compound	symmetry	system	theory	calculated energy of the lowest unoccupied state relative to the highest occupied state [eV]	total spin moment per cell [μB]	maximum local spin moment [μB]
Cs2BaThS4	P2/m	As substituting for S (next to 1 Th), 6.25% As	r2SCANh	1.296	1	0.603